According to ωB97X-D3(BJ), the prereaction complex for gas-phase formation of RhH(OH)Cl3 from RhCl3 and H2O by oxidative addition (OA) (total electron spin 0) has a Σq_Hirshfeld (atoms of reactant 1) of -0.16 e. At the ωB97X-V level, the product-side complex on the gas-phase ligand-exchange pathway from MoH2(O)Cl2 + AlH3 to MoH3(O)Cl + AlH2Cl (total electron spin 0) shows a Σq_Hirshfeld (atoms of reactant 1) of -0.09 e.